First-principles data

r2SCAN+rVV10 with HSE06 band edges gives a strontium vacancy in Sr4Se3S (R-3m) (Wyckoff site 6c, atomic coordinates 0, 0, 0.13) a (2−/−) defect level above the top of the valence band of 0.91 eV and a (2−/−) defect level below the bottom of the conduction band of 2.18 eV.
r²SCAN predicts that the (101) surface plane of Ca2Au (Pnma) (CaAu-terminated, with Ca beneath) has a surface relaxation Δz of the outer Ca atoms (relative to the slab center, outward positive) of 0.00 Å and a surface relaxation Δz of the outer Au atoms (relative to the slab center, outward positive) of -0.32 Å.
r2SCAN+rVV10 predicts that the (010) surface plane of Cd3Se2S (Cc) (Cd2SeS-terminated, with Cd2SeS beneath, from the bulk band edges) has a VBM depth below vacuum of 6.10 eV.
r²SCAN predicts that the (111) surface of Tb3InN (Pm-3m) (ending in half a plane of N over Tb3In) has a surface energy γ of 1.50 J/m^2.
r2SCAN with HSE06 band edges predicts that a hydrogen interstitial in Cu2HgSiSe2S2 (Fmm2) has a (−/+) defect level above the top of the valence band of 1.09 eV and a (−/+) defect level below the bottom of the conduction band of 0.23 eV.
HSE06 gives the (100) surface plane of Sr6Sc2Al4O15 (C2) (Sr-terminated, with O beneath, from the bulk band edges) a VBM depth below vacuum of 3.40 eV.
r2SCAN with HSE06 band edges gives a sulfur vacancy in magnesium thioaluminate (Pnma) (8d site (0.16, 0.5, 0.24)) (remark: further charges may be stable) a FWHM at 300 K of the luminescence from hole capture by a centre of charge 0 of 0.58 eV.
r2SCAN+rVV10 with HSE06 band edges gives fluorine incorporated on the selenium sublattice in CdAlAsSe (R3m) a FWHM at 300 K of the luminescence from hole capture by a centre of charge -1 of 0.32 eV.
r2SCAN with HSE06 band edges predicts that zirconium incorporated on the scandium sublattice in cesium scandium molybdate (P-3m1) (under the most favorable growth conditions for the defect) (remark: further charges may be stable) has a formation energy in the +1 charge state with the Fermi level at the valence band maximum of -3.41 eV and a formation energy in the 0 charge state with the Fermi level at the valence band maximum of 0.53 eV.
r2SCAN with HSE06 band edges gives chlorine incorporated on the oxygen sublattice in strontium orthogermanate (Pna21) (4a (0.14, 0.33, 0.61), allowed μ_i giving the lowest defect ΔH_f) a formation energy in the +1 charge state with the Fermi level at the valence band maximum of -0.84 eV, a formation energy in the 0 charge state with the Fermi level at the valence band maximum of 3.46 eV and a formation energy in the -1 charge state with the Fermi level at the valence band maximum of 7.36 eV.
r2SCAN+rVV10 predicts that the (010) surface of Sr3SbP (Pnma) (ending in half a plane of SrSb over Sr) has a surface relaxation Δz of the outer Sr atoms (relative to the slab center, outward positive) of 0.02 Å and a surface relaxation Δz of the outer Sb atoms (relative to the slab center, outward positive) of -0.29 Å.
r²SCAN gives the (201) surface plane of Ba2CuSi2O7 (P-421m) (terminated by O (out of SiO), with half a plane of O, half a plane of O, SiO, Si (out of SiO) and 2 Ba beneath) a surface relaxation Δz of the outer O atoms (relative to the slab center, outward positive) of -0.47 Å.
r2SCAN with HSE06 band edges predicts that a tantalum-on-cobalt antisite defect in Sr2CoTaO6 (Fm-3m) (under the most favorable growth conditions for the defect) (remark: further charges may be stable) has a defect formation energy with E_F halfway between the VBM and CBM of -0.87 eV.
r²SCAN predicts that a neutral oxygen vacancy in scheelite-type barium molybdate (I41/a) (O-rich conditions) has a ΔE_f without atomic relaxation of 5.50 eV and a variation of the total magnetic moment of 0.0 μ_B.
r²SCAN predicts that the (011) surface plane of ZnSiAsP (I212121) (terminated by half a plane of As, with Zn beneath) has a surface energy γ of 0.99 J/m^2.
HSE06 gives Al on Sc's site in Sc2S3 (P-1) (site 2i at 0.33 0.84 0.48) a (0/2+) defect level above the top of the valence band of 0.11 eV and a (0/2+) defect level below the bottom of the conduction band of 2.12 eV.